Q: What does HSE06 give for a complex of interstitial Li and a substitutional Ca impurity at the Ga site (Li$_{i}$–Ca$_{Ga}$) in monoclinic Ga$_2$O$_3$ (charge +1, spin 1/2, on the Ga site with 6 O at a mean 2.00 Å, about C1 symmetry, nucleus: Ca with 6 O at 2.14 to 2.31 Å, part of the defect, 2.31 Å from the atom with the most spin) (remark: the isotropic part lacks core polarization)?
A: The ⁴³Ca hyperfine tensor eigenvalue of smallest absolute value is 1.06 MHz, the intermediate-magnitude principal value of the ⁴³Ca hyperfine tensor is 2.55 MHz and the principal ⁴³Ca hyperfine coupling largest in magnitude is 2.63 MHz.